Computed values

RbGeSbTe3 in P21/m / r²SCAN+rVV10 / Rb 4p orbital occupancy per atom 6.0 / rubidium 4p band centre (filled states only, valence band top at zero) -11.72 eV / Ge 4s orbital occupancy per atom 1.7 / germanium 4s band centre (filled states only, valence band top at zero) -7.57 eV / Ge 4p orbital occupancy per atom 2.3 / Sb 5s orbital occupancy per atom 2.0
YPd2ZnGa2 in P-3m1 / r²SCAN / average QTAIM charge of Y 1.72 e / average QTAIM charge of Pd -0.89 e / average QTAIM charge of Zn 0.34 e / average QTAIM charge of Ga -0.14 e
KBaGdWO6 in F-43m / r²SCAN / average volume per atom 14.8 A^3/atom
Y3Sb2Se in Immm / r²SCAN+rVV10 / B0 71 GPa
LaPd2Si in Cmcm / r²SCAN / La 5d orbital occupancy per atom 2.0 / EF-referenced center of mass of the occupied La 5d partial DOS -2.62 eV / La 4f orbital occupancy per atom 0.2 / EF-referenced center of mass of the occupied La 4f partial DOS -2.18 eV / Pd 4d orbital occupancy per atom 9.2 / EF-referenced center of mass of the occupied Pd 4d partial DOS -3.69 eV
In2P2O7 in P21/c / r²SCAN / mean Bader atomic volume of indium 20.6 Å3 / mean Bader atomic volume of phosphorus 2.8 Å3 / mean Bader atomic volume of oxygen 16.1 Å3
Rh3AgIn4 in R-3m / r²SCAN / average QTAIM charge of Rh -0.74 e / average QTAIM charge of Ag -0.21 e / average QTAIM charge of In 0.61 e
Fe4PdPt in F-43m / r²SCAN / average volume per atom 13.0 A^3/atom
NiCu3Al6 in P3m1 / r²SCAN / ħω_p 5.49 eV / rms electron group velocity at EF 7.67 ×10⁵ m/s / resistivity–mean free path product (ρλ) 14.3 ×10⁻¹⁶ Ω m² / ωp,min 4.49 eV / plasma frequency along the direction where it is highest 5.92 eV / ρλ along the most favorable axis 12.9 ×10⁻¹⁶ Ω m²
Mg4ZnIn4 in I4/mmm / r²SCAN / ε2^inter(3 eV) 4.7 / ε2^inter(5 eV) 0.92
Ba2Pd2Sb in C2/c / r²SCAN+rVV10 / worst-axis resistivity scaling figure of merit ρ0 × λ 80.4 ×10⁻¹⁶ Ω m²
MgHgTe2 in P-4m2 / r²SCAN+rVV10 / elastic constant C11 63.1 GPa / elastic constant C12 24.8 GPa / elastic constant C13 35.2 GPa / elastic constant C33 48.5 GPa / elastic constant C44 18.5 GPa / elastic constant C66 7.8 GPa
NbNi2Ir in P4/mmm / r²SCAN / mean Bader atomic volume of niobium 11.8 Å3 / mean Bader atomic volume of nickel 11.4 Å3 / mean Bader atomic volume of iridium 17.8 Å3
BaCu5As3 in Cmcm / r²SCAN / bare Drude plasma energy 3.42 eV / lowest principal unscreened plasma frequency 2.20 eV / lowest bulk plasmon energy 13.84 eV / solar-weighted absorptance of an optically thick sample 53 % / visible transmittance T_vis at a film thickness of 10 nm 32 % / bandwidth of hyperbolic dispersion 0.00 eV
Fr2NaMo3F12 in R-3m / r²SCAN+U / NN Mo–F separation 2.02 Å / NN Na–F separation 2.28 Å / NN Fr–F separation 3.16 Å
YInI6 in C2 / r²SCAN+rVV10 / Vzz(Y) 0.28 ×10²¹ V/m² / EFG asymmetry (Y) 0.55 / Vzz(In) -1.08 ×10²¹ V/m² / EFG asymmetry (In) 0.47 / size of the In NMR quadrupolar coupling CQ 20.2 MHz / max. NQR freq. (In) 3.31 MHz